First-principles data

* hexagonal NiRbCl3 (space group P6_3/mmc): PBEsol+U total magnetic moment per atom 0.40 μB per atom
* trigonal HfWSe4 (space group P3m1): rev-vdW-DF2 cell volume per atom 22.7 Å^3/atom
* orthorhombic YbSi (space group Cmcm), +0.8% uniaxial strain parallel to [100]: r2SCAN+D3(BJ) DOS near EF (about ±0.2 eV) 0.315 states/eV per atom, ⟨vF⟩ 3.743 10⁵ m/s, strain energy 0.399 meV/atom, longitudinal stress in uniaxial tension (+) or compression (−) 0.735 GPa
* monoclinic Co2Pd3CrO6 (space group C2/m), -0.75% (001) biaxial strain: PBEsol lattice constant a 4.874 angstrom, length of lattice vector b 8.443 angstrom, unit-cell edge length c 6.182 angstrom, ρ 7.918 g/cm^3, mean nearest-neighbour (NN) spacing 1.918 angstrom, shortest Cr–X distance (X in the first shell) 1.931 angstrom